Formula & Case & Functional & Remark & Result \\
\hline
amorphous Si3N4 with 4.3 NH2 and 4.3 NH per nm² & reaction N-H* + MoO2Br2 → N-MoOBr2(OH)*, 1.16 nm² cell & ωB97M-V//r2SCAN+rVV10 & r2SCAN+rVV10 missed its lab check on barriers; a lower path may exist; its edge-sharing tetrahedra may be unusually reactive; one patch of a glass that a learned potential made; the slab has a lower form & apparent barrier (transition state vs. separated reactants) -0.63 eV \\
amorphous HfO₂ surface bearing 6.7 OH groups per nm² & reaction O-H* + HfCp2Cl2 → O-Hf(C5H5)Cl2* + CpH (HfCp2Cl2 = dichlorobis(cyclopentadienyl)hafnium) at a full inhibitor layer of acetylacetone (enol) (bound by Hacac + OH* → C5H7O2* + H2O; 3.3 per nm²), less one molecule per cell,, 1.19 nm² periodic slab model & rev-vdW-DF2//r2SCAN+rVV10 & not checked against measurements; from a constrained structure, not a true saddle; one patch of a glass that a learned potential made & apparent barrier (transition state vs. separated reactants) 2.00 eV; surface reaction barrier starting from the adsorbed state 2.59 eV; ETS(inhibited) − ETS(uninhibited), each at its best site 2.42 eV \\
hydrogenated amorphous silicon carbonitride (SiCN:H) with 21% H (modelled as Si46N32C26H28) & reaction Si-N + HF → Si-F + H-N of one molecule with one Si-N bond, at one 1.81 Å bond picked for a low transition state, with the attacked Si bonded to 2 N and 2 C, and the leaving N to 3 Si at angles of 95° and 130° to the bond & r2SCAN on r2SCAN+rVV10 geometries & barely checked against measurements; the glass is a bond-switching model; this glass's gap and easiest reactions may be those of defects; probably about 0.2 eV too low, to judge by coupled cluster on molecules; the highest of 2 saddles & ΔE‡ (relative to the separated gas molecule and glass) -0.03 eV; reaction barrier measured from the molecule's most stable state beside the bond 0.11 eV \\
clean ruthenium (0001) surface & reaction [C6H17N2Si]* + Hf(NEtMe)4 → NEtMe* + [C6H17N2Si]Hf(NEtMe)3* (Hf(NEtMe)4 = tetrakis(ethylmethylamido)hafnium) at a full inhibitor layer of bis(dimethylamino)dimethylsilane (bound by SiMe2(NMe2)2 → SiC6H17N2* + ½ H2; 1.9 per nm²), less one molecule per cell,, 1.57 nm² periodic slab model & optB88-vdW//r2SCAN+rVV10 & not checked against measurements; from a constrained structure, not a true saddle & apparent barrier (transition state vs. separated reactants) 1.31 eV; surface reaction barrier starting from the adsorbed state 2.89 eV \\
amorphous TiO₂ surface bearing 4.1 OH groups per nm² & reaction O-H* + HfCl4 → O-HfCl3* + HCl at a full inhibitor layer of (dimethylamino)trimethylsilane (bound by SiMe3(NMe2) + H* → SiC3H9* + C2H7N; 3.4 per nm²), less one molecule per cell,, 1.46 nm² periodic slab model & HSE06-D3(BJ)//r2SCAN+rVV10 & not checked against measurements; one patch of a glass that a learned potential made & apparent barrier (transition state vs. separated reactants) -0.96 eV; surface reaction barrier starting from the adsorbed state 0.98 eV; ETS(inhibited) − ETS(uninhibited), each at its best site 0.71 eV; reaction energy before product desorption, relative to the separated reactants -1.22 eV; net reaction energy with reactants and products at infinite separation -0.96 eV \\
amorphous-phase HfSiO₄ & reaction Si-O + H2 → Si-H + H-O of one molecule with one Si-O bond, attack on Si bonded to 4 O, cleaving one typical 1.62 Å bond to O that bridges 2 Si at 133° & r2SCAN+rVV10 & barely checked against measurements; a learned potential made the glass; probably about 0.2 eV too low, to judge by coupled cluster on molecules; the search is unsure in glasses with a metal & ΔE‡ (relative to the separated gas molecule and glass) 2.56 eV; reaction barrier measured from the molecule's most stable state beside the bond 2.64 eV \\
SiBCN (amorphous, 8 at% H, model formula Si₂₈B₂₄N₅₄C₈H₁₀) & reaction B-N + H2O → B-OH + H-N of one molecule with one B-N bond, single site chosen for low TS energy: bond length 1.46 Å, attacked B bound to 2 N and 1 C, leaving N bound to 1 B and 2 Si at 109° and 114° to the reacting bond & rev-vdW-DF2 on r2SCAN+rVV10 geometries & barely checked against measurements; the glass is a bond-switching model; this glass's gap and easiest reactions may be those of defects; probably about 0.2 eV too low, to judge by coupled cluster on molecules; the attacked bond doesn't fully break & ΔE‡ (relative to the separated gas molecule and glass) 0.06 eV; reaction barrier measured from the molecule's most stable state beside the bond 0.77 eV \\
clean tungsten (110) surface & reaction HfCp(NMe2)3 → Hf(C5H5)(NMe2)2* + NMe2* (HfCp(NMe2)3 = (cyclopentadienyl)tris(dimethylamido)hafnium) at a full inhibitor layer of methanethiol (bound by MeSH → CH3S* + ½ H2; 8.1 per nm²), less one molecule per cell,, 1.48 nm² periodic slab model & r2SCAN+rVV10 & not checked against measurements; from a constrained structure, not a true saddle; the reference layer relaxed to a lower form & apparent barrier (transition state vs. separated reactants) 4.39 eV; surface reaction barrier starting from the adsorbed state 5.12 eV; ETS(inhibited) − ETS(uninhibited), each at its best site 7.36 eV \\
(101̄0) surface of fluorinated wurtzite-type ZnO, 11.9 F atoms/nm² & ligand transfer F* + Zn(C2H5)2 → C2H5* + ZnF(C2H5), which hands C2H5 to a top Zn atom (originally bonded to 4 F and 1 O), in-plane supercell area: 1.34 nm2 & r2SCAN+rVV10 & this method missed its lab check on barriers; other bonds change too; the saddle may be that of another motion; the surface is metastable, as it has a lower form & energy of the transition state relative to the isolated reactants -0.55 eV; reverse activation barrier relative to an intermediate 0.17 eV \\
hydrogenated a-SiC containing 42 atom % H (Si₄₀C₄₄H₆₀ supercell) & reaction Si-CH3 + HF → Si-F + CH4 of one molecule with one Si-CH3 bond, at one 1.88 Å bond picked for a low transition state, with the attacked Si bonded to 2 C and 2 Si, and the leaving C to 3 H and 1 Si at angles of 108°, 109° and 114° to the bond & r2SCAN+rVV10 & barely checked against measurements; the glass is a bond-switching model; probably about 0.2 eV too low, to judge by coupled cluster on molecules & ΔE‡ (relative to the separated gas molecule and glass) 1.19 eV; reaction barrier measured from the molecule's most stable state beside the bond 1.42 eV \\
model SiOCH: methylated a-SiO₂, 2.8 Si-CH₃ nm⁻², 1.4 OH nm⁻² & reaction O-H* + Ru(EtCp)2 → O-Ru(EtCp)* + EtCpH (Ru(EtCp)2 = bis(ethylcyclopentadienyl)ruthenium) at a full inhibitor layer of 1,3-diisopropylimidazol-2-ylidene (bound by IiPr + H* → C9H17N2*; 0.7 per nm²), 1.45 nm² periodic slab model & optB88-vdW//r2SCAN+rVV10 & not checked against measurements; one patch of a glass that a learned potential made; the slab may have a lower form & apparent barrier (transition state vs. separated reactants) 1.68 eV; surface reaction barrier starting from the adsorbed state 2.75 eV; ETS(inhibited) − ETS(uninhibited), each at its best site 0.87 eV; reaction energy before product desorption, relative to the separated reactants 0.93 eV; net reaction energy with reactants and products at infinite separation 2.39 eV \\
clean molybdenum (110) surface & reaction MoO2Cl2 → MoOCl2* + O* at a full inhibitor layer of 3-hexyne (bound by hexyne → C6H9* + ½ H2; 3.3 per nm²), 1.54 nm² periodic slab model & optB88-vdW//r2SCAN+rVV10 & not checked against measurements; from a constrained structure, not a true saddle; the top may be a constrained point on the way into the layer & apparent barrier (transition state vs. separated reactants) 0.31 eV; ETS(inhibited) − ETS(uninhibited), each at its best site 4.94 eV \\
bare TiN(100) slab & reaction [C6H13S]* + Ru(tmm)(CO)3 → [C6H13S]Ru(tmm)(CO)2* + CO (Ru(tmm)(CO)3 = tricarbonyl(trimethylenemethane)ruthenium) at a full inhibitor layer of hexanethiol (bound by HexSH → C6H13S* + ½ H2; 5.6 per nm²), 1.78 nm² periodic slab model & r2SCAN+rVV10 & not checked against measurements; from a constrained structure, not a true saddle & apparent barrier (transition state vs. separated reactants) 6.48 eV \\
amorphous SiO2 with one OH group to six Si (modelled as Si36O75H6) & reaction Si-O + H2 → Si-H + H-O of one molecule with one Si-O bond, at one 1.63 Å bond picked for a low transition state, with the attacked Si bonded to 4 O, and the leaving O to 2 Si at an angle of 138° to the bond & rev-vdW-DF2 on r2SCAN+rVV10 geometries & barely checked against measurements; the glass is a bond-switching model; probably about 0.2 eV too low, to judge by coupled cluster on molecules & ΔE‡ (relative to the separated gas molecule and glass) 2.04 eV; reaction barrier measured from the molecule's most stable state beside the bond 2.16 eV \\
Si(100)-(2×1), with one H on each dimer atom & reaction Si-H* + Hf(NMe2)4 → Si-Hf(NMe2)3* + HNMe2 (Hf(NMe2)4 = tetrakis(dimethylamido)hafnium) at a full inhibitor layer of butylphosphonic acid (bound by BuPO3H2 + H* → PC4H10O3* + H2; 5.1 per nm²), 1.18 nm² cell & optB88-vdW//r2SCAN+rVV10 & not checked against measurements; a surface atom is drawn up, over an unknown barrier; from a constrained structure, not a true saddle; its electronic state is in doubt; other bonds change too & apparent barrier (transition state vs. separated reactants) 5.30 eV; surface reaction barrier starting from the adsorbed state 6.28 eV \\
amorphous Al₂O₃ surface bearing 7.2 OH groups per nm² & reaction O-[C4H12NSi]* + MoO2Cl2 → O-MoOCl2(O[C4H12NSi])* at a full inhibitor layer of bis(dimethylamino)dimethylsilane (bound by SiMe2(NMe2)2 + H* → SiC4H12N* + C2H7N; 1.8 per nm²), 1.11 nm² periodic slab model & optB88-vdW//r2SCAN+rVV10 & not checked against measurements; one patch of a glass that a learned potential made; the slab has a lower form & apparent barrier (transition state vs. separated reactants) 0.54 eV; surface reaction barrier starting from the adsorbed state 1.99 eV; reaction energy before product desorption, relative to the separated reactants -1.03 eV \\
clean copper (111) surface & reaction [C6H6N]* + TaCl5 → Cl* + [C6H6N]TaCl4 at a full inhibitor layer of aniline (bound by aniline → C6H6N* + ½ H2; 5.4 per nm²), less one molecule per cell,, 1.48 nm² periodic slab model & rev-vdW-DF2//r2SCAN+rVV10 & not checked against measurements; a higher saddle may lie on the way; a lower path may exist; an unconfirmed saddle & apparent barrier (transition state vs. separated reactants) 2.02 eV; surface reaction barrier starting from the adsorbed state 2.45 eV \\
hydroxylated m-ZrO₂(1̄11) with 4.5 × 10¹⁴ bridging OH/cm² & reaction O-H* + Hf(NMe2)4 → O-Hf(NMe2)3* + HNMe2 (Hf(NMe2)4 = tetrakis(dimethylamido)hafnium) at a full inhibitor layer of bis(dimethylamino)dimethylsilane (bound by SiMe2(NMe2)2 + H* → SiC4H12N* + C2H7N; 2.3 per nm²), less one molecule per cell,, 1.33 nm² periodic slab model & rev-vdW-DF2//r2SCAN+rVV10 & not checked against measurements & apparent barrier (transition state vs. separated reactants) -0.99 eV; surface reaction barrier starting from the adsorbed state 0.47 eV; ETS(inhibited) − ETS(uninhibited), each at its best site 0.89 eV; reaction energy before product desorption, relative to the separated reactants -1.48 eV; net reaction energy with reactants and products at infinite separation -2.06 eV \\
a-SiCN:H with 39 at.% H (modeled as Si₃₆N₂₂C₂₈H₅₄) & reaction Si-H + H2S → Si-SH + H2 of one molecule with one Si-H bond, minimum from a search over such bonds & r2SCAN+rVV10 & barely checked against measurements; the glass is a bond-switching model; probably about 0.2 eV too low, to judge by coupled cluster on molecules & ΔE‡ (relative to the separated gas molecule and glass) 1.33 eV \\
bare cubic TaN(100), distorted & reaction BuPO3H2 → O2P(OH)Bu* + H* (by O-H scission, on the surface's metal atoms; BuPO3H2 = butylphosphonic acid), 1.54 nm² periodic slab model & optB88-vdW//r2SCAN+rVV10 & r2SCAN+rVV10 missed its lab check on barriers; a structure isn't fully relaxed; its electronic state is in doubt; the ideal slab's distortion is peculiar to this cell & apparent barrier (transition state vs. separated reactants) -1.78 eV \\
a-Si₂N₂O with NH₂, OH and NH surface densities of 1.7, 3.4 and 3.4 nm⁻² & reaction O-H* + RuO4 → O-RuO3(OH)*, 1.18 nm² periodic slab model & optB88-vdW//r2SCAN+rVV10 & r2SCAN+rVV10 missed its lab check on barriers; its edge-sharing tetrahedra may be unusually reactive; one patch of a glass that a learned potential made; the slab has a lower form & apparent barrier (transition state vs. separated reactants) 0.46 eV \\